Computed values

Compound  System  Theory  Remark  e33 [C/m²]  e31 [C/m²]  e32 [C/m²]  e15 [C/m²]  e24 [C/m²]
Er-substituted polar orthorhombic Hf0.5Zr0.5O2 with Er on 6.25% of cation sites and 1.56% of the O sites vacant to compensate it  zero external stress, one Hf15Zr15Er2O63 SQS supercell, one domain, index 1 for the long axis and 3 for the polar axis, pointing along P relative to fluorite  r2SCAN meta-GGA  not checked against measurements  -1.23  -1.52  -1.54  -0.24  0.65